Simulation summary

VPtSSe3 in P3m1, +3% shear strain between [1-100] and [0001]; PBE+D3(BJ); mean NN distance: 2.468 Å; distance from selenium to the closest atom in its first coordination shell: 2.486 Å; longest center-to-vertex distance in the Se coordination polyhedron: 2.559 Å
rhombohedral ordered In0.75Ga0.25P0.25As0.75 in R3m, +3% uniaxial strain along [11-20]; PW91; energy relative to the unstrained structure: 5.090 meV atom⁻¹; axial stress under uniaxial loading (tensile positive): 1.974 GPa
hexagonal ordered W0.5Mo0.5O2 in P-6m2, -1% biaxial strain in the (0001) plane; PET-OMat-S+D3(BJ) (machine-learned potential) (remark: without LO-TO splitting); top zone-centre optical mode: 733 1/cm
monoclinic Ag4GeCS6 in Cm; DFT-PBE; lowest optical phonon frequency at Γ (imaginary shown as negative): 20.68 1/cm
trigonal AuNiPdSn in P3m1, -3% biaxial strain in the (11-20) plane; DFT-PBE (remark: doubtful: the k-mesh, or the interpolation on it, may be too coarse); density of states N(E) averaged over approximately EF ± 0.2 eV: 0.495 states/eV per atom
VMoSe3Te in P3m1; DFT (LDA); density of states N(E) averaged over approximately EF ± 0.2 eV: 0.462 states/eV per atom; near-EF spin polarization: -26.95 %; largest local magnetic moment (spin contribution): 0.573 μ_B
orthorhombic ZnSiH6 in Imma, on the lattice of ZnGeH6; DFT-PBE; calculated minimum direct band gap: 2.291 eV
Mn2FeNi3 in Pmmm; DFT-PBEsol; formation enthalpy: 0.02 eV per atom
orthorhombic BaZrInSi2 in Cmmm; DFT-PBE; ρ_calc: 5.361 g/cm^3; mean NN distance: 2.785 Å; lattice constant a: 10.91 Å; b: 11.59 Å; lattice constant c: 3.916 Å; average distance from the Zr site to its 6 nearest neighbors: 2.822 Å
orthorhombic Pt3PdSi2 in Amm2, -2% biaxial strain in the (010) plane; MACE-MPA-0 (machine-learned potential); atomic volume: 14.6 A^3/atom
monoclinic TaNbCN in Pm; DFT-PBEsol; atomic volume: 13.3 A^3/atom
orthorhombic LiBiZr2Se6 in Pmm2; DFT (LDA) (remark: doubtful: the gap is so narrow that the bands may be inverted); directionally averaged hole effective mass (harmonic mean): 0.604 m0